First-principles data

With DFT-r2SCAN, we obtain for NaSr2AlP3 (space group C2/m, no. 12) a B0 of 50 GPa.